crystal, symmetry, system, method, remark, result, measured
trigonal Al₃Cu₂PtZr₃, "P31m, trigonal", "neutral copper monovacancy, 27-atom cell, μi = μi(pure element)", PBEsol, -, formation energy E_f 2.1 eV, -
tetragonal Cu₄Ni₄Pd(001) surface, "I4/mmm, tetragonal", thickness t = 3.5 Å, r²SCAN+rVV10, -, largest local spin magnetic moment μ_spin 0.764 μB, -
tetragonal SnRh₂Y, "P4/mmm, tetragonal", "neutral tin monovacancy, 32-atom cell, μi = μi(pure element)", PBEsol, -, formation energy E_f 1.7 eV, -
orthorhombic PdRb₂F₂Cl₂, "Pmm2, orthorhombic", -, rVV10, -, calculated energy gap between occupied and unoccupied states 1.428 eV, -
alpha-gallium(III) oxide, "R3̄c, rhombohedral", "platinum at the gallium position, on 1 of 16 sublattice sites", PBEsol, -, total magnetization of the cell 0.926 μB; largest local spin magnetic moment μ_spin 0.493 μB, -
ScLa₄Mg₃, -, "(110)-oriented slab, film thickness ~11 Å", HSE06, -, electron work function 2.9 eV, -
hexagonal Rh₆WV, "P6̄m2, hexagonal", "neutral interstitial carbon, supercell of 24 atoms", r2SCAN, -, density of states within about 0.4 eV of the Fermi energy 0.724 states/eV per atom, -
orthorhombic Ag₂CsBr₃, "Cmcm, orthorhombic", "chlorine at the bromine position (4-fold site), on 1 of 12 sublattice sites", LDA, -, calculated largest energy gap near the Fermi level 1.975 eV; calculated energy gap between occupied and unoccupied states 1.975 eV, -
orthorhombic Ni₄Ti₂ZrGe₄, "Imm2, orthorhombic", -, PBEsol, -, E_form -0.7 eV per atom, -
orthorhombic calcium titanate, "Imma, orthorhombic", "neutral titanium monovacancy, supercell of 40 atoms", r2SCAN, "doubtful: the moment doesn't fit the electron count, so bands are partly filled on this k-mesh", total magnetization of the cell 3.827 μB; largest local spin magnetic moment μ_spin 0.709 μB, -
monoclinic Zn₆Hg₁₂TeS₁₁Se₆, "Cm, monoclinic", -, HSE06, -, cell parameter a 13.79 Å; lattice constant b 12.40 Å; lattice constant c 11.83 Å, -
MgSbSe2Br, -, "(110) film, about 11 Å thick (on the ordered crystal's own axes)", HISS+SOC, -, conduction band minimum below the vacuum level 4.0 eV, -
chalcopyrite-type zinc silicon phosphide, -, "ruthenium at the silicon position, on 1 of 10 sublattice sites", HISS, -, calculated largest energy gap near the Fermi level 1.869 eV; calculated energy gap between occupied and unoccupied states 1.869 eV, "undoped ZnSiP2 (chalcopyrite, I-42d): band gap 2.07 eV (298 K, pseudodirect, possibly indirect)"
tetragonal Zn₄Rh₅Si, "P4/mmm, tetragonal", -, r2SCAN, -, density of states within about 0.2 eV of the Fermi energy 0.354 states/eV per atom, -
monoclinic SnGe₁₁, "C2, monoclinic", "boron at the germanium position (site 4 of 6), on 1 of 22 sublattice sites", r2SCAN, -, cell parameter a 8.467 Å; lattice constant b 8.508 Å; lattice constant c 6.941 Å; average bond length at the dopant site (4 nearest neighbors) 2.197 Å; relative change in mean atomic volume -3.694 %, -
Co2HfSi2, I4/mmm, "Cu substituting for Si, 1 in 10", PBEsol+DMFT, -, max. long-lived d moment (PM state) 0.118 μB; max. instantaneous d moment 1.370 μB, -